DFT results

| Compound | Symmetry | Case | lab value | Theory | Remark | Result |
|---|---|---|---|---|---|---|
| AlBN2 | P-6m2 | under 4.5 GPa pressure | - | PBE+D3 | - | volume 11.1 Å³ per atom |
| CaTa2O6 | P4_2/mnm | - | - | SevenNet-0 (machine-learned potential) | - | shear modulus (Hill average) 70.32 GPa; Young's modulus (Hill average) 185.6 GPa; elastic constant C11 226.1 GPa; elastic constant C12 149.9 GPa; elastic constant C13 115.1 GPa; elastic constant C33 344.0 GPa |
| Pb3C2Ge | P3m1 | - | - | LDA | - | formation energy 1.17 eV per atom |
| YSc3In3N7 | R3m | - | - | PBEsol | - | volume 12.2 Å³ per atom |
| SrCaTi2O6 | P4/mmm | - | - | HSE06 | - | theoretical smallest direct gap 3.395 eV |
| Ca2FeSbO6 | P2_1/m | (100) plane strained biaxially by +4.5% | - | PBE | not the ground state | magnetic moment 0.49 μB per atom |
| Nb2PAsS6 | Cm | - | - | PBE+D3(BJ) | - | formation energy -0.59 eV per atom |
| Pa3Sb4 | I-43d | +1% strain along [110], no Poisson relaxation | - | r²SCAN | - | mean distance to the nearest neighbour 3.125 Å; shortest distance from Sb to its first shell of neighbours 3.122 Å; longest distance from Sb to its first shell of neighbours 3.466 Å |
| ordered Nb0.5Ta0.5C | P4/mmm | - | - | optB86b-vdW | - | formation energy -0.68 eV per atom |
| NbMoS3Se | - | sheet, -0.75% uniaxial strain along a shortest lattice vector | - | GFN1-xTB (tight binding) | - | density of states within about 0.2 eV of the Fermi level 0.810 states/eV per atom; energy relative to the unstrained cell 0.277 meV/atom; uniaxial stress, positive in tension -0.501 N/m |
| CsI | Fm-3m | (111) plane strained biaxially by +3% | - | PBE | - | energy relative to the unstrained cell 3.512 meV/atom; mean in-plane stress, positive in tension 0.302 GPa |
| InGaSTe | Pm | (001) plane strained biaxially by +0.8% | - | MACE-MPA-0 (machine-learned potential) | - | energy relative to the unstrained cell 0.450 meV/atom; mean in-plane stress, positive in tension 0.293 GPa |
| WMoS2Se2 | - | sheet, ε_biax = +0.8% in plane | - | r²SCAN | - | ionization energy 5.69 eV |
| Ca3Zn6As3BiP2 | P31m | +1.6% [11-20] uniaxial strain | - | TPSS | - | theoretical band gap 0.30 eV |
| Li16Ta2N8O | R-3 | (0001) plane strained biaxially by -0.75% | - | PBE | - | volume 9.7 Å³ per atom |
| C14 Laves phase TiFe2 | P6_3/mmc | +2% [11-20] uniaxial strain | - | PBEsol | - | mean transverse strain -0.628 % |
| LiNiVO4 | Cmcm | under +1.8% shear between [010] and [100] | - | PBE | - | magnetic moment 0.29 μB per atom |
| TiMoN2 | P63/mmc | -2% biaxial strain in the (0001) plane | - | r²SCAN | - | density of states within about 0.2 eV of the Fermi level 0.557 states/eV per atom |
| PbSnSSe | P4/mmm | - | - | PBEsol | - | formation energy -0.49 eV per atom |
| Al3PAsSb | P3m1 | - | - | MS2 | doubtful: it includes the strain energy of another functional's geometry | formation energy -0.47 eV per atom |
| C15 CaPt2 | Fd-3m | - | - | r²SCAN | - | volume 18.7 Å³ per atom |
| Nb2CSi | Pmmn | - | - | PW91 | - | theoretical band gap 0.00 eV |
| Ag2CuIn | P3m1 | +2.25% shear strain between [11-20] and [0001] | - | r²SCAN | - | mean distance to the nearest neighbour 2.725 Å; shortest distance from In to its first shell of neighbours 2.732 Å; longest distance from In to its first shell of neighbours 3.044 Å |
| cubic CdTe | - | -1.6% [001] uniaxial strain | - | PW91 | - | lowest optical phonon at the zone centre (negative if imaginary) 142.0 cm⁻¹ |
| Zr3TiO8 | Pm-3m | - | - | RPBE | doubtful: it includes the strain energy of another functional's geometry | formation energy -3.02 eV per atom |
| ScAl3O6 | R-3 | in the unit cell of GaAl3O6 | - | MACE-MPA-0+D3(BJ) (machine-learned potential) | - | bulk modulus 228 GPa |
| WVS2Te2 | P3m1 | - | - | PBE+D3(BJ) | - | magnetic moment 0.12 μB per atom |
| Sc4InN5 | I4/mmm | +1% uniaxial strain along [110] | - | PBEsol | - | lattice constant a 3.198 Å; lattice constant c 22.60 Å; density 5.241 g/cm³; mean distance to the nearest neighbour 2.218 Å; shortest distance from Sc to its first shell of neighbours 2.192 Å; longest distance from Sc to its first shell of neighbours 2.304 Å |
| Mo2NbGe6 | C222 | - | - | PBE+SOC | - | density of states within about 0.2 eV of the Fermi level 0.402 states/eV per atom |
| Sn3S2Se4 | P-3m1 | P-3m1 chemical order, 33% hetero-pairs | - | HSE06 | - | theoretical band gap 1.25 eV |
| CaB6 | Pm-3m | - | formation enthalpy -28.6 kcal/mol (298 K) | WC | - | formation energy -0.40 eV per atom |
| RuCoB2 | P2_1/m | - | - | PBEsol | - | theoretical band gap 0.00 eV |